DFT results

r2SCAN+rVV10 predicts that the (100) surface of Sr2Bi2S5 [Pnma] has a surface energy σ of 0.51 J m-2. DFT (r2SCAN) gives a (110)-oriented surface of ScCo2GeC [No. 63] (no spin) a vacuum work function of 3.41 eV. DFT (r2SCAN) predicts that the neutral N vacancy (V_N) in InTi3N2 [No. 194] (N-rich) has an E_form of 3.69 eV. r2SCAN+rVV10 predicts that BaPb2As2 [No. 166] has a shear modulus μ of 23 GPa and a Young modulus of 57 GPa.